First-principles data

Compound & Space group & Case & Theory & Substitution energy [eV] \\
\hline
B6Co21Ga2 & Fm-3m & P atom occupying a B lattice site (PB), 1/6 substitution & PET-OMat-S (machine-learned potential) & -0.54 \\